First-principles data

## interstitial H in amorphous InGaZnO4 (cooled at 270 K/ps), charge -1, as a hydroxyl whose O is bonded to Zn at 2.00 Å, Ga at 2.05 Å, In at 2.25 Å, with the next O 2.08 Å from H
DFT-r2SCAN results
remark: a learned potential made the glass; this method's wavenumbers just missed their lab check
harmonic O-H stretch wavenumber: 3553 cm-1
O-H bond length: 0.975 Å
Bader charge of H: 0.62 e